compound	space group	method	stiffness matrix element C44 [GPa]	stiffness matrix element C55 [GPa]	stiffness matrix element C66 [GPa]
La2CoN	Immm	r2SCAN+rVV10	6.9	15.4	19.7